Simulation summary

At the HSE06 level, interstitial C next to interstitial N in diamond cubic Si (Fd-3m) (charge 0, spin 1/2, about Cs symmetry, nucleus: Si with 1 N at 1.74 Å, 1 C at 1.84 Å and 3 Si at 2.32 to 2.50 Å, 1.84 Å from the atom with the most spin, mean of 2 alike) shows a spin density integrated over the atom's Voronoi cell of 0.013 electrons, a s-projected spin magnetization within the atom's PAW sphere of -0.004 electrons, a p-orbital spin population in the atom's PAW sphere of -0.011 electrons and a d-orbital spin population in the atom's PAW sphere of 0.014 electrons.